aminated monoclinic HfO₂(001) (bridging NH₂: 3.8 nm⁻², bridging OH: 3.8 nm⁻²), surface Hf atom (bonded to 5 O and N, and to O of the adsorbate; 1.2 Å below the adsorbate-free surface's top heavy atom) beside intact adsorbed MeOH, θ = 0.95 nm⁻² by r2SCAN+rVV10 (remark: the surface is metastable, as it has a lower form) → shortest Hf–O bond 1.99 Å, longest Hf-O bond distance 2.23 Å, bond distance R(Hf–N) 2.21 Å, distance from surface Hf to the bonded O atom of the adsorbate 2.39 Å